DFT results

HfZr3Se8 (Amm2) by HSE06@PBE -> calculated lowest direct band-gap energy E_dir 1.368 eV
VMo3S7Se (P3m1, #156), -1% biaxial strain in the (0001) plane by hybrid DFT (HSE06) -> magnetic moment per atom 0.08 μB per atom
BeO (P42/mnm), -2% biaxial strain in the (001) plane by DFT (r2SCAN) -> lowest zone-center optical phonon frequency (negative if imaginary) 177.3 1/cm, average ε∞ 2.881; vs experiment: unstrained BeO (P63mc): electronic permittivity = 2.95 (square of refractive index)
GeSi5N8 (I-4, #82), +1.6% biaxial strain in the (001) plane by GFN1-xTB (tight binding) -> electron effective mass 0.94 m_0
YNa2Te2F (Cmmm, #65) by DFT-PBE (remark: without LO-TO splitting) -> maximum zone-center phonon frequency (no LO-TO splitting) 286 1/cm
NbTaSi2 (R-3m, #166) by WC (remark: doubtful: it includes the strain energy of another functional's geometry) -> heat of formation -0.17 eV atom⁻¹
Ni2Pt2SiGe3 (Pm, #6) by DFT (r2SCAN) (remark: doubtful: it includes the strain energy of another functional's geometry) -> heat of formation -0.43 eV atom⁻¹
Al2SrSi2 (P-3m1, #164), +3% biaxial strain in the (0001) plane by PET-MAD-S 1.6 (machine-learned potential) -> atomic volume 23.6 Å^3/atom
GaIn3N3As (P3m1, #156), +1% biaxial strain in the (11-20) plane by DFT-PBEsol -> strain energy 0.841 meV/atom, mean biaxial stress (tension positive) 1.333 GPa
La2Ru3Fe3Si4 (P2/m), -1.5% uniaxial strain along [010] by WC -> near-Fermi-level density of states (DOS, window half-width ≈ 0.4 eV) 0.835 states/eV per atom, spin polarisation near the Fermi level -41.35 %, maximum site-projected spin moment 1.330 μ_B
CsSnBrI2 perovskite (P4/mmm), +1.5% biaxial strain in the (001) plane by rev-vdW-DF2 -> atomic volume 47.6 Å^3/atom
Ga2NCl (P3m1, #156) by rVV10 -> crystallographic density Dx 3.925 g/cm³, average nearest-neighbor distance ⟨dNN⟩ 2.246 angstrom, unit-cell parameter a 3.293 angstrom, lattice constant c 34.05 angstrom, mean first-shell distance ⟨R⟩ for the Cl site 3.068 angstrom